DFT results

detailed balance with unit sticking on r2SCAN+rVV10//rev-vdW-DF2 predicts that P(CH3)3 on Al/Cu-terminated η2-CuAl(001) (axis setting b < c < a) (remark: the same calculation in rev-vdW-DF2 missed its lab check on binding energies) has a log10 of the rate constant for desorption in s⁻¹ at 200 °C of 1.0, a log10 of the rate constant for desorption in s⁻¹ at 300 °C of 3.6 and a log10 of the rate constant for desorption in s⁻¹ at 400 °C of 5.4.
detailed balance with unit sticking on r2SCAN+rVV10//rev-vdW-DF2 predicts that CH3C(CH2)OH adsorbed on Pt(111) (remark: the same calculation in rev-vdW-DF2 missed its lab check on binding energies) has a log10 of the rate constant for desorption in s⁻¹ at 200 °C of -0.9, a log10 of the rate constant for desorption in s⁻¹ at 300 °C of 2.4 and a log10 of the rate constant for desorption in s⁻¹ at 400 °C of 4.6.
detailed balance with unit sticking on optB88-vdW//rev-vdW-DF2 predicts that CH3N(CH3)CH2CH2NCH2 adsorbed on Co/Si-terminated CoSi2(110) (remark: the same calculation in rev-vdW-DF2 missed its lab check on binding energies) has a log10 of the rate constant for desorption in s⁻¹ at 200 °C of -7.4, a log10 of the rate constant for desorption in s⁻¹ at 300 °C of -2.6 and a log10 of the rate constant for desorption in s⁻¹ at 400 °C of 0.8.
detailed balance with unit sticking on rev-vdW-DF2 predicts that adsorbed SiCl4 on Ni(111) (remark: this method missed its lab check on binding energies) has a log10 of the rate constant for desorption in s⁻¹ at 200 °C of 11.6, a log10 of the rate constant for desorption in s⁻¹ at 300 °C of 12.2 and a log10 of the rate constant for desorption in s⁻¹ at 400 °C of 12.6.
detailed balance with unit sticking on RPBE//rev-vdW-DF2 gives Al(CH3)2Cp adsorbed on Al/Ru-terminated RuAl(110) (remark: the same calculation in rev-vdW-DF2 missed its lab check on binding energies; an adsorbate's ring lies on the surface, and has nearly left its metal; some starts fell apart, so it may be short-lived) a log10 of the rate constant for desorption in s⁻¹ at 200 °C of 9.7, a log10 of the rate constant for desorption in s⁻¹ at 300 °C of 11.6 and a log10 of the rate constant for desorption in s⁻¹ at 400 °C of 12.9.
detailed balance with unit sticking on optB88-vdW//rev-vdW-DF2 predicts that RhCp(CO)2 adsorbed on Rh(100) (remark: the same calculation in rev-vdW-DF2 missed its lab check on binding energies; an adsorbate's ring lies on the surface, and has nearly left its metal) has a log10 of the rate constant for desorption in s⁻¹ at 200 °C of -23.8, a log10 of the rate constant for desorption in s⁻¹ at 300 °C of -16.4 and a log10 of the rate constant for desorption in s⁻¹ at 400 °C of -11.2.
detailed balance with unit sticking on r2SCAN+rVV10//rev-vdW-DF2 predicts that CH3OH adsorbate on Al/Cu-terminated θ-phase CuAl2(101) (remark: the same calculation in rev-vdW-DF2 missed its lab check on binding energies) has a log10 of the rate constant for desorption in s⁻¹ at 200 °C of 7.8, a log10 of the rate constant for desorption in s⁻¹ at 300 °C of 9.1 and a log10 of the rate constant for desorption in s⁻¹ at 400 °C of 10.1.
detailed balance with unit sticking on r2SCAN+rVV10//rev-vdW-DF2 gives CH3CH2CH3 adsorbed on Si/Ti-terminated Ti5Si3(0001) (remark: the same calculation in rev-vdW-DF2 missed its lab check on binding energies; run without spin, with rev-vdW-DF2's change with spin added; the program warned about an electronic state) a log10 of the rate constant for desorption in s⁻¹ at 200 °C of 11.0, a log10 of the rate constant for desorption in s⁻¹ at 300 °C of 11.8 and a log10 of the rate constant for desorption in s⁻¹ at 400 °C of 12.4.
detailed balance with unit sticking on optB88-vdW//rev-vdW-DF2 predicts that CO adsorbed on Al-terminated D023-ZrAl3(110) (remark: the same calculation in rev-vdW-DF2 missed its lab check on binding energies) has a log10 of the rate constant for desorption in s⁻¹ at 200 °C of 5.3, a log10 of the rate constant for desorption in s⁻¹ at 300 °C of 7.0 and a log10 of the rate constant for desorption in s⁻¹ at 400 °C of 8.3.
detailed balance with unit sticking on r2SCAN+rVV10//rev-vdW-DF2 gives the HBr–ScSi(010) adsorption system (scandium/silicon surface termination, Miller indices in the c < a < b setting) (remark: the same calculation in rev-vdW-DF2 missed its lab check on binding energies; some starts fell apart, so it may be short-lived) a log10 of the rate constant for desorption in s⁻¹ at 200 °C of 10.0, a log10 of the rate constant for desorption in s⁻¹ at 300 °C of 10.7 and a log10 of the rate constant for desorption in s⁻¹ at 400 °C of 11.2.
detailed balance with unit sticking on rev-vdW-DF2 predicts that the ring species C(CH3)(SiCl3)CHCHCHCH adsorbed on HfSi(210) with Si as the outermost layer (b axis shortest, a axis longest) (remark: this method missed its lab check on binding energies) has a log10 of the rate constant for desorption in s⁻¹ at 200 °C of 6.1, a log10 of the rate constant for desorption in s⁻¹ at 300 °C of 8.3 and a log10 of the rate constant for desorption in s⁻¹ at 400 °C of 9.8.
detailed balance with unit sticking on rev-vdW-DF2 gives HF/ZrSi2(021) (c < a < b setting, Si-terminated) (remark: this method missed its lab check on binding energies) a log10 of the rate constant for desorption in s⁻¹ at 200 °C of 10.3, a log10 of the rate constant for desorption in s⁻¹ at 300 °C of 11.1 and a log10 of the rate constant for desorption in s⁻¹ at 400 °C of 11.6.
detailed balance with unit sticking on rev-vdW-DF2 gives Al(CH3)2Cl/NiAl(100) (Al-terminated) (remark: this method missed its lab check on binding energies) a log10 of the rate constant for desorption in s⁻¹ at 200 °C of -2.6, a log10 of the rate constant for desorption in s⁻¹ at 300 °C of 0.9 and a log10 of the rate constant for desorption in s⁻¹ at 400 °C of 3.4.
detailed balance with unit sticking on RPBE//rev-vdW-DF2 gives the SiH3Br adsorbate on a Mo/Si-terminated (110) slab of tetragonal MoSi2 (remark: the same calculation in rev-vdW-DF2 missed its lab check on binding energies) a log10 of the rate constant for desorption in s⁻¹ at 200 °C of 7.6, a log10 of the rate constant for desorption in s⁻¹ at 300 °C of 9.1 and a log10 of the rate constant for desorption in s⁻¹ at 400 °C of 10.1.
detailed balance with unit sticking on RPBE//rev-vdW-DF2 gives PH3/Mo5Si3(110) (Si-terminated) (remark: the same calculation in rev-vdW-DF2 missed its lab check on binding energies) a log10 of the rate constant for desorption in s⁻¹ at 200 °C of 8.9, a log10 of the rate constant for desorption in s⁻¹ at 300 °C of 10.2 and a log10 of the rate constant for desorption in s⁻¹ at 400 °C of 11.1.
detailed balance with unit sticking on rev-vdW-DF2 predicts that CH3CH2NCH2/Ni2Al3(10-11) (Al-terminated) (remark: this method missed its lab check on binding energies) has a log10 of the rate constant for desorption in s⁻¹ at 200 °C of -8.6, a log10 of the rate constant for desorption in s⁻¹ at 300 °C of -4.0 and a log10 of the rate constant for desorption in s⁻¹ at 400 °C of -0.8.